Computed values

## Nb–Si–Ti–O glass (16.2 at.% Nb, 7.4 at.% Si, 7 at.% Ti and 69.4 at.% O)
r²SCAN+rVV10 results
remark: a learned potential made the glass
density: 3.757 g/cm3
Young's modulus: 81.236 GPa
average cation coordination number: 5.077
mean nearest-neighbour bond distance: 1.873 Å
formation energy per atom (E_form): -2.948 eV/atom

## amorphous Si69Y31 oxynitride with 50% N
r²SCAN+rVV10 results
remark: a learned potential made the glass
mean Born charge of N: -2.42 e
mean Born charge of O: -2.09 e
mean Born charge of Si: 3.16 e
mean Born charge of Y: 3.67 e

## amorphous Sn69In19Ga12 oxide
r²SCAN+rVV10 results
remark: a learned potential made the glass; this method failed its lab check; its conductivities tend to be low
thermal conductivity (Allen-Feldman, 300 K): 0.804 W/(m K)
coefficient of thermal diffusivity at 300 K: 0.324 mm²/s

## Hf–Zr–Ta–O glass (13.9 at.% Hf, 12.6 at.% Zr, 5.8 at.% Ta and 67.6 at.% O)
r2SCAN results
remark: a learned potential made the glass
static relative permittivity εr: 20.015

## amorphous Si4O5N2, Sn on Si's site
HSE06 results
remark: this method failed its lab check in oxides; a learned potential made the glass; HSE06 spreads holes too much in silica
standard deviation over sites of the 0/-1 transition level above the valence band edge: 0.84 eV
standard deviation over sites of the -1/-2 transition level above the valence band edge: 0.57 eV
standard deviation over sites of the 0/-2 transition level above the valence band edge: 0.61 eV

## amorphous Ta2O5, interstitial O, mean over sites
HSE06 results
remark: this method failed its lab check; a learned potential made the glass
(0/−2) level relative to the valence band maximum: 2.02 eV
(0/−2) level's depth below the conduction band minimum: 2.86 eV
(+1/−2) level relative to the valence band maximum: 1.97 eV
(+1/−2) level's depth below the conduction band minimum: 2.92 eV

## amorphous Al46Lu38Hf16 oxide
r²SCAN+rVV10 results
remark: a learned potential made the glass
constant-volume specific heat (harmonic approximation, 500 K): 0.424 J/g·K
constant-volume specific heat (harmonic approximation, 600 K): 0.441 J/g·K

## InGeSe glass (atomic ratio In:Ge:Se = 18:28:54)
r²SCAN+rVV10 results
remark: a learned potential made the glass
mean Born charge of Ge: 2.07 e
mean Born charge of In: 3.14 e
mean Born charge of Se: -2.15 e

## amorphous Co60Y22Fe18
r2SCAN results
remark: a learned potential made the glass; this method failed its lab check
phonon thermal conductivity at 300 K: 0.66 W/(m K)

## AsSe glass (atomic ratio As:Se = 48:52)
r²SCAN+D3 results
remark: a learned potential made the glass
formation energy per atom (ΔEf): -0.014 eV/atom

## amorphous Ti42Te58 oxide
r²SCAN+rVV10 results
remark: a learned potential made the glass
electronic contribution to the dielectric constant: 4.89
total static dielectric constant: 23.4

## Ta–Te–O glass (22 at.% Ta, 7.7 at.% Te and 70.3 at.% O)
r²SCAN+rVV10 results
remark: a learned potential made the glass
electronic contribution to the dielectric constant: 4.30
total static dielectric constant: 20.2

## GeAsSbTe glass (atomic ratio Ge:As:Sb:Te = 7:25:6:62)
r²SCAN+rVV10 results
remark: a learned potential made the glass
constant-volume specific heat (harmonic approximation, 100 K): 0.180 J/g·K
constant-volume specific heat (harmonic approximation, 150 K): 0.202 J/g·K
constant-volume specific heat (harmonic approximation, 200 K): 0.212 J/g·K
constant-volume specific heat (harmonic approximation, 250 K): 0.217 J/g·K
constant-volume specific heat (harmonic approximation, 300 K): 0.220 J/g·K
constant-volume specific heat (harmonic approximation, 400 K): 0.222 J/g·K

## Sn–In–Hf–Ga–O glass (16.4 at.% Sn, 9.6 at.% In, 5.7 at.% Hf, 3.9 at.% Ga and 64.4 at.% O)
r²SCAN+rVV10 results
remark: a learned potential made the glass
density: 6.99 g/cm3

## non-crystalline LaCaTi (atomic ratio La:Ca:Ti = 44:30:26)
r2SCAN results
remark: a learned potential made the glass; the alloy has partly unmixed; this method failed its lab check
total thermal conductivity (T = 100 K): 1.47 W/(m K)
total thermal conductivity (T = 150 K): 2.11 W/(m K)
total thermal conductivity (T = 200 K): 2.74 W/(m K)
total thermal conductivity (T = 250 K): 3.38 W/(m K)
total thermal conductivity (T = 400 K): 5.34 W/(m K)
total thermal conductivity (T = 500 K): 6.69 W/(m K)

## Si–B–P–O glass (12.4 at.% Si, 11.4 at.% B, 9.7 at.% P and 66.4 at.% O)
r²SCAN+rVV10 results
remark: a learned potential made the glass
minimum thermal conductivity κ_min at 300 K from the Cahill model: 0.98 W/(m K)
Cahill-Pohl lower limit to the thermal conductivity at high T: 1.1 W/(m K)
longitudinal speed of sound: 5.00 km s⁻¹
S-wave velocity: 3.02 km s⁻¹